{"compound": "post-perovskite NaIrO3", "system": "r2SCAN-optimized geometry with lattice parameters a < c < b", "method": "r2SCAN with spin–orbit coupling", "ballistic conductance per unit area across the (111) plane [×10¹⁵ S/m²]": 0.478}
{"compound": "perovskite LaPdO3", "system": "crystal structure from r2SCAN, cell edges c, a, b in order of increasing length", "method": "r2SCAN with spin–orbit coupling", "ballistic conductance per unit area across the (001) plane [×10¹⁵ S/m²]": 0.480, "ballistic conductance per unit area across the (100) plane [×10¹⁵ S/m²]": 0.510, "ballistic conductance per unit area across the (010) plane [×10¹⁵ S/m²]": 0.221, "ballistic conductance per unit area across the (110) plane [×10¹⁵ S/m²]": 0.424, "ballistic conductance per unit area across the (101) plane [×10¹⁵ S/m²]": 0.422, "ballistic conductance per unit area across the (011) plane [×10¹⁵ S/m²]": 0.405}
{"compound": "ZrTi2Ga4", "space_group": "I4/mmm", "system": "DFT-r2SCAN optimised crystal structure", "method": "r2SCAN with spin–orbit coupling", "ballistic conductance per unit area across the (001) plane [×10¹⁵ S/m²]": 0.742, "ballistic conductance per unit area across the (100) plane [×10¹⁵ S/m²]": 0.469, "ballistic conductance per unit area across the (110) plane [×10¹⁵ S/m²]": 0.444, "ballistic conductance per unit area across the (101) plane [×10¹⁵ S/m²]": 0.627, "ballistic conductance per unit area across the (111) plane [×10¹⁵ S/m²]": 0.585}
{"compound": "Zr4NiP", "space_group": "P4/mcc", "system": "DFT-r2SCAN optimised crystal structure", "method": "HSE06 hybrid DFT", "ballistic conductance per unit area across the (001) plane [×10¹⁵ S/m²]": 0.437, "ballistic conductance per unit area across the (100) plane [×10¹⁵ S/m²]": 0.341, "ballistic conductance per unit area across the (110) plane [×10¹⁵ S/m²]": 0.345, "ballistic conductance per unit area across the (101) plane [×10¹⁵ S/m²]": 0.418, "ballistic conductance per unit area across the (111) plane [×10¹⁵ S/m²]": 0.401}
{"compound": "rock-salt TaC", "space_group": "Fm-3m", "method": "r2SCAN meta-GGA", "remark": "not checked against measurements", "ballistic conductance per unit area across the (001) plane [×10¹⁵ S/m²]": 0.942, "ballistic conductance per unit area across the (110) plane [×10¹⁵ S/m²]": 1.08, "ballistic conductance per unit area across the (111) plane [×10¹⁵ S/m²]": 1.14, "mean ballistic G/A, averaged over all planes [×10¹⁵ S/m²]": 1.07}
{"compound": "Y2Rh3Ge", "space_group": "R-3m", "method": "RPBE", "remark": "not checked against measurements", "ballistic conductance per unit area across the (0001) plane [×10¹⁵ S/m²]": 0.744, "ballistic conductance per unit area across the (10-10) plane [×10¹⁵ S/m²]": 0.424, "ballistic conductance per unit area across the (11-20) plane [×10¹⁵ S/m²]": 0.410, "ballistic conductance per unit area across the (10-11) plane [×10¹⁵ S/m²]": 0.482, "mean ballistic G/A, averaged over all planes [×10¹⁵ S/m²]": 0.544}
{"compound": "ZrNi2Al5", "space_group": "I4/mmm", "system": "DFT-r2SCAN optimised crystal structure", "method": "r2SCAN with spin–orbit coupling", "ballistic conductance per unit area across the (001) plane [×10¹⁵ S/m²]": 0.299, "ballistic conductance per unit area across the (100) plane [×10¹⁵ S/m²]": 0.513, "ballistic conductance per unit area across the (110) plane [×10¹⁵ S/m²]": 0.520, "ballistic conductance per unit area across the (101) plane [×10¹⁵ S/m²]": 0.500, "ballistic conductance per unit area across the (111) plane [×10¹⁵ S/m²]": 0.513}
{"compound": "SrAu3Al2", "space_group": "Pnma", "system": "structure optimized with r2SCAN, axes chosen so that a > c > b", "method": "HSE06 hybrid DFT", "ballistic conductance per unit area across the (001) plane [×10¹⁵ S/m²]": 0.331, "ballistic conductance per unit area across the (100) plane [×10¹⁵ S/m²]": 0.308, "ballistic conductance per unit area across the (010) plane [×10¹⁵ S/m²]": 0.368, "ballistic conductance per unit area across the (110) plane [×10¹⁵ S/m²]": 0.360, "ballistic conductance per unit area across the (101) plane [×10¹⁵ S/m²]": 0.322, "ballistic conductance per unit area across the (011) plane [×10¹⁵ S/m²]": 0.360}
{"compound": "HfRh3B", "space_group": "Pm-3m", "system": "r2SCAN structure", "method": "r2SCAN meta-GGA", "remark": "its Fermi surface is small, so slight doping could change this greatly; it has a gap, or nearly one, in some functional, so may be no metal", "ballistic conductance per unit area across the (001) plane [×10¹⁵ S/m²]": 0.0116, "ballistic conductance per unit area across the (110) plane [×10¹⁵ S/m²]": 0.0116, "ballistic conductance per unit area across the (111) plane [×10¹⁵ S/m²]": 0.0115}
{"compound": "BaIr2In9", "space_group": "P6/mmm", "system": "r2SCAN structure", "method": "LAK", "ballistic conductance per unit area across the (0001) plane [×10¹⁵ S/m²]": 0.201, "ballistic conductance per unit area across the (10-10) plane [×10¹⁵ S/m²]": 0.158, "ballistic conductance per unit area across the (11-20) plane [×10¹⁵ S/m²]": 0.159, "ballistic conductance per unit area across the (10-11) plane [×10¹⁵ S/m²]": 0.192}
{"compound": "AuBe5-type LuCu5", "system": "DFT-r2SCAN optimised crystal structure", "method": "LAK", "ballistic conductance per unit area across the (001) plane [×10¹⁵ S/m²]": 0.542, "ballistic conductance per unit area across the (110) plane [×10¹⁵ S/m²]": 0.574, "ballistic conductance per unit area across the (111) plane [×10¹⁵ S/m²]": 0.563}
{"compound": "K2Hg7", "space_group": "P-3m1", "system": "DFT-r2SCAN optimised crystal structure", "method": "r2SCAN with spin–orbit coupling", "ballistic conductance per unit area across the (0001) plane [×10¹⁵ S/m²]": 0.286, "ballistic conductance per unit area across the (10-10) plane [×10¹⁵ S/m²]": 0.304, "ballistic conductance per unit area across the (11-20) plane [×10¹⁵ S/m²]": 0.312, "ballistic conductance per unit area across the (10-11) plane [×10¹⁵ S/m²]": 0.319}
{"compound": "B2 PdBe", "method": "HSE06 hybrid DFT", "remark": "not checked against measurements; the lattice has imaginary phonons at 295 K in one or more functionals", "ballistic conductance per unit area across the (001) plane [×10¹⁵ S/m²]": 0.901, "ballistic conductance per unit area across the (110) plane [×10¹⁵ S/m²]": 0.875, "ballistic conductance per unit area across the (111) plane [×10¹⁵ S/m²]": 0.900, "mean ballistic G/A, averaged over all planes [×10¹⁵ S/m²]": 0.889}
{"compound": "Ti3B4", "space_group": "Immm", "system": "r2SCAN-relaxed structure, a < b < c", "method": "r2SCAN meta-GGA", "ballistic conductance per unit area across the (001) plane [×10¹⁵ S/m²]": 0.405, "ballistic conductance per unit area across the (100) plane [×10¹⁵ S/m²]": 0.722, "ballistic conductance per unit area across the (010) plane [×10¹⁵ S/m²]": 0.418, "ballistic conductance per unit area across the (110) plane [×10¹⁵ S/m²]": 0.616, "ballistic conductance per unit area across the (101) plane [×10¹⁵ S/m²]": 0.712, "ballistic conductance per unit area across the (011) plane [×10¹⁵ S/m²]": 0.421}
{"compound": "NaMo6Se8", "space_group": "R-3", "system": "r2SCAN structure", "method": "DFT (PBEsol)", "ballistic conductance per unit area across the (0001) plane [×10¹⁵ S/m²]": 0.130, "ballistic conductance per unit area across the (10-10) plane [×10¹⁵ S/m²]": 0.184, "ballistic conductance per unit area across the (11-20) plane [×10¹⁵ S/m²]": 0.177, "ballistic conductance per unit area across the (10-11) plane [×10¹⁵ S/m²]": 0.160}
{"compound": "Na2CdSn", "space_group": "P6_3/mmc", "system": "DFT-r2SCAN optimised crystal structure", "method": "DFT (PBEsol)", "remark": "its Fermi surface is small, so slight doping could change this greatly", "ballistic conductance per unit area across the (0001) plane [×10¹⁵ S/m²]": 0.0208, "ballistic conductance per unit area across the (10-10) plane [×10¹⁵ S/m²]": 0.0593, "ballistic conductance per unit area across the (11-20) plane [×10¹⁵ S/m²]": 0.0588, "ballistic conductance per unit area across the (10-11) plane [×10¹⁵ S/m²]": 0.0555}
{"compound": "BaPd", "space_group": "Cmcm", "system": "r2SCAN-optimized geometry with lattice parameters a < c < b", "method": "DFT (PBEsol)", "ballistic conductance per unit area across the (111) plane [×10¹⁵ S/m²]": 0.109}
{"compound": "LiPd2Sn", "space_group": "Fm-3m", "system": "DFT-r2SCAN optimised crystal structure", "method": "r2SCAN meta-GGA", "remark": "the lattice has imaginary phonons at 295 K in one or more functionals", "ballistic conductance per unit area across the (001) plane [×10¹⁵ S/m²]": 0.908, "ballistic conductance per unit area across the (110) plane [×10¹⁵ S/m²]": 0.899, "ballistic conductance per unit area across the (111) plane [×10¹⁵ S/m²]": 0.917}
{"compound": "LiAg2Ge", "space_group": "Fm-3m", "method": "DFT (PBEsol)", "remark": "not checked against measurements", "ballistic conductance per unit area across the (001) plane [×10¹⁵ S/m²]": 0.645, "ballistic conductance per unit area across the (110) plane [×10¹⁵ S/m²]": 0.641, "ballistic conductance per unit area across the (111) plane [×10¹⁵ S/m²]": 0.646, "mean ballistic G/A, averaged over all planes [×10¹⁵ S/m²]": 0.643}
{"compound": "Y4PtGa12", "space_group": "Im-3m", "system": "r2SCAN structure", "method": "HSE06 hybrid DFT", "ballistic conductance per unit area across the (001) plane [×10¹⁵ S/m²]": 0.268, "ballistic conductance per unit area across the (110) plane [×10¹⁵ S/m²]": 0.267, "ballistic conductance per unit area across the (111) plane [×10¹⁵ S/m²]": 0.274}
{"compound": "Pd5TlAs", "space_group": "P4/mmm", "system": "DFT-r2SCAN optimised crystal structure", "method": "r2SCAN meta-GGA", "ballistic conductance per unit area across the (001) plane [×10¹⁵ S/m²]": 0.259, "ballistic conductance per unit area across the (100) plane [×10¹⁵ S/m²]": 0.195, "ballistic conductance per unit area across the (110) plane [×10¹⁵ S/m²]": 0.210, "ballistic conductance per unit area across the (101) plane [×10¹⁵ S/m²]": 0.214, "ballistic conductance per unit area across the (111) plane [×10¹⁵ S/m²]": 0.215}
{"compound": "In2Bi", "space_group": "P6_3/mmc", "system": "DFT-r2SCAN optimised crystal structure", "method": "LAK", "remark": "without dispersion, so weakly bound layers or chains may lie too far apart", "ballistic conductance per unit area across the (0001) plane [×10¹⁵ S/m²]": 0.506, "ballistic conductance per unit area across the (10-10) plane [×10¹⁵ S/m²]": 0.501, "ballistic conductance per unit area across the (11-20) plane [×10¹⁵ S/m²]": 0.527, "ballistic conductance per unit area across the (10-11) plane [×10¹⁵ S/m²]": 0.545}
{"compound": "L12 TaRh3", "space_group": "Pm-3m", "method": "TASK", "remark": "not checked against measurements", "ballistic conductance per unit area across the (001) plane [×10¹⁵ S/m²]": 0.799, "ballistic conductance per unit area across the (110) plane [×10¹⁵ S/m²]": 0.773, "ballistic conductance per unit area across the (111) plane [×10¹⁵ S/m²]": 0.786, "mean ballistic G/A, averaged over all planes [×10¹⁵ S/m²]": 0.787}
{"compound": "Y3Ir", "space_group": "Pnma", "system": "crystal structure from r2SCAN, cell edges c, a, b in order of increasing length", "method": "r2SCAN with spin–orbit coupling", "ballistic conductance per unit area across the (001) plane [×10¹⁵ S/m²]": 0.111, "ballistic conductance per unit area across the (100) plane [×10¹⁵ S/m²]": 0.103, "ballistic conductance per unit area across the (010) plane [×10¹⁵ S/m²]": 0.103, "ballistic conductance per unit area across the (110) plane [×10¹⁵ S/m²]": 0.103, "ballistic conductance per unit area across the (101) plane [×10¹⁵ S/m²]": 0.108, "ballistic conductance per unit area across the (011) plane [×10¹⁵ S/m²]": 0.112}
{"compound": "Li2CuAs", "space_group": "P6_3/mmc", "system": "DFT-r2SCAN optimised crystal structure", "method": "HSE06 hybrid DFT", "ballistic conductance per unit area across the (0001) plane [×10¹⁵ S/m²]": 0.0335, "ballistic conductance per unit area across the (10-10) plane [×10¹⁵ S/m²]": 0.0740, "ballistic conductance per unit area across the (11-20) plane [×10¹⁵ S/m²]": 0.0733, "ballistic conductance per unit area across the (10-11) plane [×10¹⁵ S/m²]": 0.0697}
{"compound": "Zr2SbP", "space_group": "P6_3/mmc", "system": "DFT-r2SCAN optimised crystal structure", "method": "DFT (PBEsol)", "ballistic conductance per unit area across the (0001) plane [×10¹⁵ S/m²]": 0.163, "ballistic conductance per unit area across the (10-10) plane [×10¹⁵ S/m²]": 0.197, "ballistic conductance per unit area across the (11-20) plane [×10¹⁵ S/m²]": 0.200, "ballistic conductance per unit area across the (10-11) plane [×10¹⁵ S/m²]": 0.197}
{"compound": "HfRuSi", "space_group": "P-62m", "system": "DFT-r2SCAN optimised crystal structure", "method": "LAK", "ballistic conductance per unit area across the (0001) plane [×10¹⁵ S/m²]": 0.821, "ballistic conductance per unit area across the (10-10) plane [×10¹⁵ S/m²]": 0.211, "ballistic conductance per unit area across the (11-20) plane [×10¹⁵ S/m²]": 0.208, "ballistic conductance per unit area across the (10-11) plane [×10¹⁵ S/m²]": 0.714}
{"compound": "Nb2SnC MAX phase", "space_group": "P63/mmc", "method": "r2SCAN with spin–orbit coupling", "remark": "not checked against measurements", "ballistic conductance per unit area across the (0001) plane [×10¹⁵ S/m²]": 0.447, "ballistic conductance per unit area across the (10-10) plane [×10¹⁵ S/m²]": 0.717, "ballistic conductance per unit area across the (11-20) plane [×10¹⁵ S/m²]": 0.705, "ballistic conductance per unit area across the (10-11) plane [×10¹⁵ S/m²]": 0.710, "mean ballistic G/A, averaged over all planes [×10¹⁵ S/m²]": 0.643}
{"compound": "Li2CdSn", "space_group": "Fm-3m", "system": "DFT-r2SCAN optimised crystal structure", "method": "DFT (PBEsol)", "remark": "the lattice has imaginary phonons at 295 K in one or more functionals", "ballistic conductance per unit area across the (001) plane [×10¹⁵ S/m²]": 0.586, "ballistic conductance per unit area across the (110) plane [×10¹⁵ S/m²]": 0.650, "ballistic conductance per unit area across the (111) plane [×10¹⁵ S/m²]": 0.665}
{"compound": "Zr5Sb3S", "space_group": "P63/mcm", "system": "r2SCAN structure", "method": "r2SCAN meta-GGA", "ballistic conductance per unit area across the (0001) plane [×10¹⁵ S/m²]": 0.400, "ballistic conductance per unit area across the (10-10) plane [×10¹⁵ S/m²]": 0.252, "ballistic conductance per unit area across the (11-20) plane [×10¹⁵ S/m²]": 0.256, "ballistic conductance per unit area across the (10-11) plane [×10¹⁵ S/m²]": 0.361}
{"compound": "LaRe2Si2", "space_group": "Imma", "system": "r2SCAN-relaxed structure, a < b < c", "method": "r2SCAN meta-GGA", "ballistic conductance per unit area across the (111) plane [×10¹⁵ S/m²]": 0.273}
{"compound": "PdCd", "space_group": "P4/mmm", "method": "TASK", "remark": "not checked against measurements", "ballistic conductance per unit area across the (001) plane [×10¹⁵ S/m²]": 0.810, "ballistic conductance per unit area across the (100) plane [×10¹⁵ S/m²]": 0.622, "ballistic conductance per unit area across the (110) plane [×10¹⁵ S/m²]": 0.531, "ballistic conductance per unit area across the (101) plane [×10¹⁵ S/m²]": 0.646, "ballistic conductance per unit area across the (111) plane [×10¹⁵ S/m²]": 0.624, "mean ballistic G/A, averaged over all planes [×10¹⁵ S/m²]": 0.645}